amorphous WO3 with 4.1 OH per nm² (a model of tungsten's native oxide), reaction O-H* + MoOCl4 → O-MoOCl3* + HCl, 1.46 nm² cell, gas at 10 Pa by transition-state theory on ωB97M-V//r2SCAN+rVV10 (remark: r2SCAN+rVV10 missed its lab check on sticking probabilities; a lower path may exist; one patch of a glass that a learned potential made; the saddle may be that of another motion) => log10 of the site-normalized net reaction rate in s⁻¹ at 150 °C, with competing channels neglected 0.7, log10 of the site-normalized net reaction rate in s⁻¹ at 250 °C, with competing channels neglected 0.6, log10 of the site-normalized net reaction rate in s⁻¹ at 350 °C, with competing channels neglected 0.5, log10 of the site-normalized net reaction rate in s⁻¹ at 450 °C, with competing channels neglected 0.5
bare Ru(0001), reaction Ta(NMe2)5 → Ta(NMe2)4* + NMe2* (Ta(NMe2)5 = pentakis(dimethylamido)tantalum), 1.01 nm² cell, gas at 10 Pa by transition-state theory on r2SCAN+rVV10 (remark: this method missed its lab check on sticking probabilities; crowded by its periodic images) => log10 of the site-normalized net reaction rate in s⁻¹ at 150 °C, with competing channels neglected 4.1, log10 of the site-normalized net reaction rate in s⁻¹ at 250 °C, with competing channels neglected 4.1, log10 of the site-normalized net reaction rate in s⁻¹ at 350 °C, with competing channels neglected 4.0, log10 of the site-normalized net reaction rate in s⁻¹ at 450 °C, with competing channels neglected 3.9
bare (110) face of molybdenum, reaction Ru(tmm)(CO)3 → Ru(tmm)(CO)2* + CO* (Ru(tmm)(CO)3 = tricarbonyl(trimethylenemethane)ruthenium) at a full inhibitor layer of bis(dimethylamino)dimethylsilane (bound by SiMe2(NMe2)2 → SiC6H17N2* + ½ H2; 2.0 per nm²), less one molecule per cell,, lateral cell area 1.54 nm², under 10 Pa of gas by transition-state theory on optB88-vdW//r2SCAN+rVV10 (remark: not checked against measurements; an unconfirmed saddle; the inhibitors move aside, over an unknown barrier; the product can fall back, so it assumes a further step that takes 1 s; with estimated vibrations) => log10 of the site-normalized net reaction rate in s⁻¹ at 150 °C, with competing channels neglected -4.1, log10 of the site-normalized net reaction rate in s⁻¹ at 250 °C, with competing channels neglected -3.2, log10 of the site-normalized net reaction rate in s⁻¹ at 350 °C, with competing channels neglected -2.6
a-Si<sub>3</sub>N<sub>4</sub> with 4.3 NH<sub>2</sub>/nm² and 4.3 NH/nm², reaction [C5H7O2]* + HfCp(NMe2)3 → NMe2* + [C5H7O2]Hf(C5H5)(NMe2)2 (HfCp(NMe2)3 = (cyclopentadienyl)tris(dimethylamido)hafnium) at a full inhibitor layer of acetylacetone (enol) (bound by Hacac + NH2* → C5H7O2* + NH3; 3.4 per nm²), lateral cell area 1.16 nm², under 10 Pa of gas by transition-state theory on HSE06-D3(BJ)//r2SCAN+rVV10 (remark: not checked against measurements; a structure isn't fully relaxed; from a constrained structure, not a true saddle; its edge-sharing tetrahedra may be unusually reactive; one patch of a glass that a learned potential made; other bonds change too; the final products' energy is unknown; the slab has a lower form; with estimated vibrations) => log10 of the site-normalized net reaction rate in s⁻¹ at 150 °C, with competing channels neglected -62.4, log10 of the site-normalized net reaction rate in s⁻¹ at 250 °C, with competing channels neglected -51.3, log10 of the site-normalized net reaction rate in s⁻¹ at 350 °C, with competing channels neglected -43.7
bare (110) face of tungsten, reaction Mo(cht)(CO)3 → Mo(cht)(CO)2* + CO* (Mo(cht)(CO)3 = tricarbonyl(cycloheptatriene)molybdenum) at a full inhibitor layer of acetylacetone (enol) (bound by Hacac → C5H7O2* + ½ H2; 2.7 per nm²), lateral cell area 1.48 nm², under 10 Pa of gas by transition-state theory on optB88-vdW//r2SCAN+rVV10 (remark: not checked against measurements; from a constrained structure, not a true saddle; other bonds change too; the top may be a constrained point on the way into the layer; with estimated vibrations) => log10 of the site-normalized net reaction rate in s⁻¹ at 150 °C, with competing channels neglected -20.3, log10 of the site-normalized net reaction rate in s⁻¹ at 250 °C, with competing channels neglected -17.3, log10 of the site-normalized net reaction rate in s⁻¹ at 350 °C, with competing channels neglected -15.2
amorphous SiO<sub>2</sub> with 4.1 OH/nm², reaction O-[C4H12NSi]* + WCl5 → O-WCl4* + [C4H12NSi]Cl at a full inhibitor layer of bis(dimethylamino)dimethylsilane (bound by SiMe2(NMe2)2 + H* → SiC4H12N* + C2H7N; 2.1 per nm²), less one molecule per cell,, lateral cell area 1.45 nm², under 10 Pa of gas by transition-state theory on optB88-vdW//r2SCAN+rVV10 (remark: not checked against measurements; one patch of a glass that a learned potential made; the reference layer relaxed to a lower form; the slab has a lower form; with estimated vibrations) => log10 of the site-normalized net reaction rate in s⁻¹ at 250 °C, with competing channels neglected -11.8, log10 of the site-normalized net reaction rate in s⁻¹ at 400 °C, with competing channels neglected -9.3, log10 of the site-normalized net reaction rate in s⁻¹ at 550 °C, with competing channels neglected -7.7
amorphous HfO<sub>2</sub> with 6.7 OH/nm², reaction O-H* + MoCl5 → O-MoCl4* + HCl at a full inhibitor layer of butylphosphonic acid (bound by BuPO3H2 + OH* → PC4H10O3* + H2O; 3.3 per nm²), lateral cell area 1.19 nm², under 10 Pa of gas by transition-state theory on r2SCAN+rVV10 (remark: not checked against measurements; a higher saddle may lie on the way; an unconfirmed saddle; one patch of a glass that a learned potential made; the separated products may be too high; with estimated vibrations) => log10 of the site-normalized net reaction rate in s⁻¹ at 250 °C, with competing channels neglected -3.1, log10 of the site-normalized net reaction rate in s⁻¹ at 400 °C, with competing channels neglected -2.6, log10 of the site-normalized net reaction rate in s⁻¹ at 550 °C, with competing channels neglected -2.3
bare (0001) face of cobalt, reaction Ru(EtCp)2 → Ru(EtCp)* + EtCp* (Ru(EtCp)2 = bis(ethylcyclopentadienyl)ruthenium), lateral cell area 0.84 nm², under 10 Pa of gas by transition-state theory on optB88-vdW//r2SCAN+rVV10 (remark: r2SCAN+rVV10 missed its lab check on sticking probabilities; a higher saddle may lie on the way; a lower, reacted state exists; crowded by its periodic images; the product can fall back, so it assumes a further step that takes 1 s) => log10 of the site-normalized net reaction rate in s⁻¹ at 150 °C, with competing channels neglected 4.0, log10 of the site-normalized net reaction rate in s⁻¹ at 250 °C, with competing channels neglected 3.5, log10 of the site-normalized net reaction rate in s⁻¹ at 350 °C, with competing channels neglected 2.7, log10 of the site-normalized net reaction rate in s⁻¹ at 450 °C, with competing channels neglected 1.0
hydroxylated monoclinic ZrO<sub>2</sub> (-111) surface with a bridging OH density of 4.5 nm⁻², reaction O-H* + Ru(tmm)(CO)3 → O-Ru(CO)3(tmm·H)* (Ru(tmm)(CO)3 = tricarbonyl(trimethylenemethane)ruthenium) at a full inhibitor layer of 3-hexyne (bound by hexyne + H* → C6H11*; 3.0 per nm²), less one molecule per cell,, lateral cell area 1.33 nm², under 10 Pa of gas by transition-state theory on rev-vdW-DF2//r2SCAN+rVV10 (remark: not checked against measurements; the product can fall back, so it assumes a further step that takes 1 s; the reference layer relaxed to a lower form; with estimated vibrations) => log10 of the site-normalized net reaction rate in s⁻¹ at 150 °C, with competing channels neglected -13.7, log10 of the site-normalized net reaction rate in s⁻¹ at 250 °C, with competing channels neglected -13.5, log10 of the site-normalized net reaction rate in s⁻¹ at 350 °C, with competing channels neglected -13.5
amorphous Al<sub>2</sub>O<sub>3</sub> with 7.2 OH/nm², reaction WF6 → WF5* + F* at a full inhibitor layer of aniline (bound by aniline + OH* → C6H6N* + H2O; 4.5 per nm²), lateral cell area 1.11 nm², under 10 Pa of gas by transition-state theory on optB88-vdW//r2SCAN+rVV10 (remark: not checked against measurements; a higher saddle may lie on the way; one patch of a glass that a learned potential made; the product can fall back, so it assumes a further step that takes 1 s; the slab has a lower form; with estimated vibrations) => log10 of the site-normalized net reaction rate in s⁻¹ at 250 °C, with competing channels neglected -33.6, log10 of the site-normalized net reaction rate in s⁻¹ at 400 °C, with competing channels neglected -29.1, log10 of the site-normalized net reaction rate in s⁻¹ at 550 °C, with competing channels neglected -26.1
Cu<sub>2</sub>O(100) surface bearing 5.6 bridging OH groups per nm², representing the native oxide of copper, reaction C4H12NOSi* + H2O → C4H13NOSi + OH* at a full inhibitor layer of bis(dimethylamino)dimethylsilane (bound by SiMe2(NMe2)2 + H* → SiC4H12N* + C2H7N; 1.4 per nm²), lateral cell area 1.43 nm², under 10 Pa of gas by transition-state theory on optB88-vdW//r2SCAN+rVV10 (remark: r2SCAN+rVV10 missed its lab check on layers' densities and losses; the saddle may be that of another motion) => log10 of the site-normalized net reaction rate in s⁻¹ at 150 °C, with competing channels neglected -9.0, log10 of the site-normalized net reaction rate in s⁻¹ at 250 °C, with competing channels neglected -7.0, log10 of the site-normalized net reaction rate in s⁻¹ at 350 °C, with competing channels neglected -5.5, log10 of the site-normalized net reaction rate in s⁻¹ at 450 °C, with competing channels neglected -4.5
bare Cu(111), reaction [C4H9S]* + SiH2I2 → I* + [C4H9S]SiH2I* at a full inhibitor layer of butanethiol (bound by BuSH → C4H9S* + ½ H2; 6.1 per nm²), 1.48 nm² cell, gas at 10 Pa by transition-state theory on rev-vdW-DF2//r2SCAN+rVV10 (remark: not checked against measurements; a higher saddle may lie on the way; a product has no bond to the surface, and might desorb; an inhibitor lifts off the surface, over an unknown barrier; from a constrained structure, not a true saddle; includes a rearrangement of the surface; the product can fall back, so it assumes a further step that takes 1 s; the top may be a constrained point on the way into the layer; with estimated vibrations) => log10 of the site-normalized net reaction rate in s⁻¹ at 250 °C, with competing channels neglected -20.9, log10 of the site-normalized net reaction rate in s⁻¹ at 400 °C, with competing channels neglected -16.3, log10 of the site-normalized net reaction rate in s⁻¹ at 550 °C, with competing channels neglected -15.2
Si(100)-(2×1), with one H on each dimer atom, reaction SiH2I2 → SiH2I* + I* (opening one of the surface's Si-Si bonds), 1.18 nm² cell, gas at 10 Pa by transition-state theory on rev-vdW-DF2//r2SCAN+rVV10 (remark: this method missed its lab check on sticking probabilities; with estimated vibrations) => log10 of the site-normalized net reaction rate in s⁻¹ at 150 °C, with competing channels neglected -16.8, log10 of the site-normalized net reaction rate in s⁻¹ at 250 °C, with competing channels neglected -13.6, log10 of the site-normalized net reaction rate in s⁻¹ at 350 °C, with competing channels neglected -11.4, log10 of the site-normalized net reaction rate in s⁻¹ at 450 °C, with competing channels neglected -10.9
clean (100)-oriented TiN surface, reaction [CH3S]* + MoCl5 → Cl* + [CH3S]MoCl4* at a full inhibitor layer of methanethiol (bound by MeSH → CH3S* + ½ H2; 6.2 per nm²), less one molecule per cell,, lateral cell area 1.78 nm², under 10 Pa of gas by transition-state theory on rev-vdW-DF2//r2SCAN+rVV10 (remark: not checked against measurements; from a constrained structure, not a true saddle; in the adsorbed product the ligand only bridges to the surface; its electronic state is in doubt; the adsorbed precursor is ionized, so this holds only at about one per cell; the product can fall back, so it assumes a further step that takes 1 s; the top may be a constrained point on the way into the layer; with estimated vibrations) => log10 of the site-normalized net reaction rate in s⁻¹ at 250 °C, with competing channels neglected 1.3, log10 of the site-normalized net reaction rate in s⁻¹ at 400 °C, with competing channels neglected -2.3, log10 of the site-normalized net reaction rate in s⁻¹ at 550 °C, with competing channels neglected -4.6